With r²SCAN, we obtain for YMnC2 in P63/mmc an ε$_2$ at 3 eV excluding the intraband (Drude) term of 8.2 and an ε$_2$ at 5 eV excluding the intraband (Drude) term of 6.9.
With r²SCAN, we obtain for cubic PdCuAl$_2$ in Fm-3m, cubic an ε$_2$ at 0.5 eV excluding the intraband (Drude) term of 8.6, an ε$_2$ at 0.75 eV excluding the intraband (Drude) term of 2.0, an ε$_2$ at 1 eV excluding the intraband (Drude) term of 0.92, an ε$_2$ at 1.25 eV excluding the intraband (Drude) term of 1.6, an ε$_2$ at 1.5 eV excluding the intraband (Drude) term of 3.0 and an ε$_2$ at 2 eV excluding the intraband (Drude) term of 22.
With r²SCAN, we obtain for tetragonal Sr$_2$Au$_4$Ge$_3$Bi in P-4m2, tetragonal an ε$_2$ at 3 eV excluding the intraband (Drude) term of 13 and an ε$_2$ at 5 eV excluding the intraband (Drude) term of 6.5.
With r²SCAN, we obtain for tetragonal CaZr$_4$Pd$_5$ in P4/mmm, tetragonal an ε$_2$ at 3 eV excluding the intraband (Drude) term of 6.4 and an ε$_2$ at 5 eV excluding the intraband (Drude) term of 10.
Calculations on cubic NbV$_2$ in Fd-3m, cubic with r²SCAN yield an ε$_2$ at 0.5 eV excluding the intraband (Drude) term of 67, an ε$_2$ at 0.75 eV excluding the intraband (Drude) term of 57, an ε$_2$ at 1 eV excluding the intraband (Drude) term of 44, an ε$_2$ at 1.25 eV excluding the intraband (Drude) term of 41, an ε$_2$ at 1.5 eV excluding the intraband (Drude) term of 40 and an ε$_2$ at 2 eV excluding the intraband (Drude) term of 40.
Calculations on Hf3Mo2Au in P4/mmm with r²SCAN yield an ε$_2$ at 0.5 eV excluding the intraband (Drude) term of 84, an ε$_2$ at 0.75 eV excluding the intraband (Drude) term of 61, an ε$_2$ at 1 eV excluding the intraband (Drude) term of 49, an ε$_2$ at 1.25 eV excluding the intraband (Drude) term of 33, an ε$_2$ at 1.5 eV excluding the intraband (Drude) term of 23 and an ε$_2$ at 2 eV excluding the intraband (Drude) term of 14.
Calculations on Mg3Pd2Al in Fd-3m with r²SCAN yield an ε$_2$ at 0.5 eV excluding the intraband (Drude) term of 84, an ε$_2$ at 0.75 eV excluding the intraband (Drude) term of 34, an ε$_2$ at 1 eV excluding the intraband (Drude) term of 24, an ε$_2$ at 1.25 eV excluding the intraband (Drude) term of 17, an ε$_2$ at 1.5 eV excluding the intraband (Drude) term of 17 and an ε$_2$ at 2 eV excluding the intraband (Drude) term of 21.
With r²SCAN, we obtain for NbO2 in I41/amd an ε$_2$ at 0.5 eV excluding the intraband (Drude) term of 4.7, an ε$_2$ at 0.75 eV excluding the intraband (Drude) term of 1.6, an ε$_2$ at 1 eV excluding the intraband (Drude) term of 0.86, an ε$_2$ at 1.25 eV excluding the intraband (Drude) term of 0.79, an ε$_2$ at 1.5 eV excluding the intraband (Drude) term of 1.9 and an ε$_2$ at 2 eV excluding the intraband (Drude) term of 5.0.
With r²SCAN, we obtain for tetragonal Ti$_2$Pt$_9$Ge in P4/mmm, tetragonal an ε$_2$ at 0.5 eV excluding the intraband (Drude) term of 34, an ε$_2$ at 0.75 eV excluding the intraband (Drude) term of 37, an ε$_2$ at 1 eV excluding the intraband (Drude) term of 48, an ε$_2$ at 1.25 eV excluding the intraband (Drude) term of 41, an ε$_2$ at 1.5 eV excluding the intraband (Drude) term of 30 and an ε$_2$ at 2 eV excluding the intraband (Drude) term of 38.
With r²SCAN, we obtain for orthorhombic La$_3$Pd$_3$Zn in Cmcm, orthorhombic an ε$_2$ at 3 eV excluding the intraband (Drude) term of 9.0 and an ε$_2$ at 5 eV excluding the intraband (Drude) term of 7.2.
With r²SCAN, we obtain for hexagonal YMg$_5$ in P6/mmm, hexagonal an ε$_2$ at 0.5 eV excluding the intraband (Drude) term of 53, an ε$_2$ at 0.75 eV excluding the intraband (Drude) term of 55, an ε$_2$ at 1 eV excluding the intraband (Drude) term of 29, an ε$_2$ at 1.25 eV excluding the intraband (Drude) term of 26, an ε$_2$ at 1.5 eV excluding the intraband (Drude) term of 29 and an ε$_2$ at 2 eV excluding the intraband (Drude) term of 25.
With r²SCAN, we obtain for tetragonal Ti$_5$NiIr$_4$ in P4/mmm, tetragonal an ε$_2$ at 3 eV excluding the intraband (Drude) term of 24 and an ε$_2$ at 5 eV excluding the intraband (Drude) term of 14.
Calculations on orthorhombic Gd$_4$C$_2$Br$_3$ in Pnma, orthorhombic with r²SCAN yield an ε$_2$ at 3 eV excluding the intraband (Drude) term of 4.9 and an ε$_2$ at 5 eV excluding the intraband (Drude) term of 4.3.
With r²SCAN, we obtain for hexagonal In$_7$Ga$_4$ in P-6m2, hexagonal an ε$_2$ at 0.5 eV excluding the intraband (Drude) term of 279, an ε$_2$ at 0.75 eV excluding the intraband (Drude) term of 129, an ε$_2$ at 1 eV excluding the intraband (Drude) term of 77, an ε$_2$ at 1.25 eV excluding the intraband (Drude) term of 51, an ε$_2$ at 1.5 eV excluding the intraband (Drude) term of 39 and an ε$_2$ at 2 eV excluding the intraband (Drude) term of 21.
Calculations on tetragonal HfNiPtZn in I-4m2, tetragonal with r²SCAN yield an ε$_2$ at 3 eV excluding the intraband (Drude) term of 16 and an ε$_2$ at 5 eV excluding the intraband (Drude) term of 13.
With r²SCAN, we obtain for tetragonal BaCu$_8$As$_4$ in I4/m, tetragonal an ε$_2$ at 3 eV excluding the intraband (Drude) term of 14 and an ε$_2$ at 5 eV excluding the intraband (Drude) term of 7.2.
Calculations on tetragonal Sc$_4$Pt$_5$Al in P4/mmm, tetragonal with r²SCAN yield an ε$_2$ at 3 eV excluding the intraband (Drude) term of 3.9 and an ε$_2$ at 5 eV excluding the intraband (Drude) term of 16.
With r2SCAN+rVV10, we obtain for tetragonal SrPdBi in I4$_1$md, tetragonal an ε$_2$ at 0.5 eV excluding the intraband (Drude) term of 30, an ε$_2$ at 0.75 eV excluding the intraband (Drude) term of 26, an ε$_2$ at 1 eV excluding the intraband (Drude) term of 10, an ε$_2$ at 1.25 eV excluding the intraband (Drude) term of 10, an ε$_2$ at 1.5 eV excluding the intraband (Drude) term of 11 and an ε$_2$ at 2 eV excluding the intraband (Drude) term of 11.
Calculations on orthorhombic Ca$_2$Ni$_2$GaC in Immm, orthorhombic with r²SCAN yield an ε$_2$ at 0.5 eV excluding the intraband (Drude) term of 24, an ε$_2$ at 0.75 eV excluding the intraband (Drude) term of 14, an ε$_2$ at 1 eV excluding the intraband (Drude) term of 12, an ε$_2$ at 1.25 eV excluding the intraband (Drude) term of 11, an ε$_2$ at 1.5 eV excluding the intraband (Drude) term of 12 and an ε$_2$ at 2 eV excluding the intraband (Drude) term of 15.
With r²SCAN, we obtain for Hf2W3Si4 in P21/c an ε$_2$ at 0.5 eV excluding the intraband (Drude) term of 96, an ε$_2$ at 0.75 eV excluding the intraband (Drude) term of 59, an ε$_2$ at 1 eV excluding the intraband (Drude) term of 42, an ε$_2$ at 1.25 eV excluding the intraband (Drude) term of 33, an ε$_2$ at 1.5 eV excluding the intraband (Drude) term of 27 and an ε$_2$ at 2 eV excluding the intraband (Drude) term of 20.
Calculations on cubic Cr$_3$Ga in Fm-3m, cubic with r²SCAN yield an ε$_2$ at 0.5 eV excluding the intraband (Drude) term of 26, an ε$_2$ at 0.75 eV excluding the intraband (Drude) term of 31, an ε$_2$ at 1 eV excluding the intraband (Drude) term of 37, an ε$_2$ at 1.25 eV excluding the intraband (Drude) term of 32, an ε$_2$ at 1.5 eV excluding the intraband (Drude) term of 23 and an ε$_2$ at 2 eV excluding the intraband (Drude) term of 16.
Calculations on DyRh3B in Pm-3m with r²SCAN yield an ε$_2$ at 0.5 eV excluding the intraband (Drude) term of 18, an ε$_2$ at 0.75 eV excluding the intraband (Drude) term of 13, an ε$_2$ at 1 eV excluding the intraband (Drude) term of 11, an ε$_2$ at 1.25 eV excluding the intraband (Drude) term of 17, an ε$_2$ at 1.5 eV excluding the intraband (Drude) term of 16 and an ε$_2$ at 2 eV excluding the intraband (Drude) term of 27.
With r²SCAN, we obtain for rhombohedral IrPt$_4$ in R-3m, rhombohedral an ε$_2$ at 0.5 eV excluding the intraband (Drude) term of 234, an ε$_2$ at 0.75 eV excluding the intraband (Drude) term of 95, an ε$_2$ at 1 eV excluding the intraband (Drude) term of 55, an ε$_2$ at 1.25 eV excluding the intraband (Drude) term of 37, an ε$_2$ at 1.5 eV excluding the intraband (Drude) term of 30 and an ε$_2$ at 2 eV excluding the intraband (Drude) term of 23.
Calculations on tetragonal Ni$_5$SbSe$_2$ in I4/mmm, tetragonal with r2SCAN+rVV10 yield an ε$_2$ at 3 eV excluding the intraband (Drude) term of 4.9 and an ε$_2$ at 5 eV excluding the intraband (Drude) term of 8.4.
Calculations on ZrIrGa in Pnma with r²SCAN yield an ε$_2$ at 3 eV excluding the intraband (Drude) term of 17 and an ε$_2$ at 5 eV excluding the intraband (Drude) term of 11.
With r²SCAN, we obtain for ThCr2Si2-type NdCo2P2 an ε$_2$ at 3 eV excluding the intraband (Drude) term of 12 and an ε$_2$ at 5 eV excluding the intraband (Drude) term of 9.9.
Calculations on orthorhombic YRhSb in Pnma, orthorhombic with r²SCAN yield an ε$_2$ at 0.5 eV excluding the intraband (Drude) term of 30, an ε$_2$ at 0.75 eV excluding the intraband (Drude) term of 16, an ε$_2$ at 1 eV excluding the intraband (Drude) term of 12, an ε$_2$ at 1.25 eV excluding the intraband (Drude) term of 16, an ε$_2$ at 1.5 eV excluding the intraband (Drude) term of 14 and an ε$_2$ at 2 eV excluding the intraband (Drude) term of 12.
With r²SCAN, we obtain for La4Ni5Cu2 in P2/m an ε$_2$ at 0.5 eV excluding the intraband (Drude) term of 56, an ε$_2$ at 0.75 eV excluding the intraband (Drude) term of 42, an ε$_2$ at 1 eV excluding the intraband (Drude) term of 31, an ε$_2$ at 1.25 eV excluding the intraband (Drude) term of 26, an ε$_2$ at 1.5 eV excluding the intraband (Drude) term of 22 and an ε$_2$ at 2 eV excluding the intraband (Drude) term of 21.
With r²SCAN, we obtain for tetragonal Sr$_2$Au$_4$ZnSi$_3$ in P-4m2, tetragonal an ε$_2$ at 0.5 eV excluding the intraband (Drude) term of 43, an ε$_2$ at 0.75 eV excluding the intraband (Drude) term of 29, an ε$_2$ at 1 eV excluding the intraband (Drude) term of 22, an ε$_2$ at 1.25 eV excluding the intraband (Drude) term of 18, an ε$_2$ at 1.5 eV excluding the intraband (Drude) term of 16 and an ε$_2$ at 2 eV excluding the intraband (Drude) term of 16.
With r²SCAN, we obtain for Pt12AuIn3 in P4/mmm an ε$_2$ at 0.5 eV excluding the intraband (Drude) term of 108, an ε$_2$ at 0.75 eV excluding the intraband (Drude) term of 72, an ε$_2$ at 1 eV excluding the intraband (Drude) term of 40, an ε$_2$ at 1.25 eV excluding the intraband (Drude) term of 35, an ε$_2$ at 1.5 eV excluding the intraband (Drude) term of 31 and an ε$_2$ at 2 eV excluding the intraband (Drude) term of 28.
With r²SCAN, we obtain for tetragonal LaScHfIr$_2$ in I-4m2, tetragonal an ε$_2$ at 0.5 eV excluding the intraband (Drude) term of 75, an ε$_2$ at 0.75 eV excluding the intraband (Drude) term of 41, an ε$_2$ at 1 eV excluding the intraband (Drude) term of 27, an ε$_2$ at 1.25 eV excluding the intraband (Drude) term of 23, an ε$_2$ at 1.5 eV excluding the intraband (Drude) term of 24 and an ε$_2$ at 2 eV excluding the intraband (Drude) term of 16.
With r²SCAN, we obtain for tetragonal CaMg$_4$ in I4/m, tetragonal an ε$_2$ at 0.5 eV excluding the intraband (Drude) term of 81, an ε$_2$ at 0.75 eV excluding the intraband (Drude) term of 95, an ε$_2$ at 1 eV excluding the intraband (Drude) term of 57, an ε$_2$ at 1.25 eV excluding the intraband (Drude) term of 35, an ε$_2$ at 1.5 eV excluding the intraband (Drude) term of 22 and an ε$_2$ at 2 eV excluding the intraband (Drude) term of 9.5.